| Crystal | Space group | Method | Remark | Magnetic moment [Bohr magnetons per atom] |
|---|---|---|---|---|
| MnFe2Ni | Pmmm | DFT-PBE | doubtful | 0.60 |
| HfTiNb4Mn2P4 | Pm | DFT-PBEsol | - | 0.30 |